Computed values

## PtSe2 in P-3m1
DFT-PBE results
remark: it relaxed far from the starting structure
a: 3.752 Å
c-axis lattice parameter: 6.528 Å
measured: a = 3.72, c = 5.06 Å (CdI2 type (C6))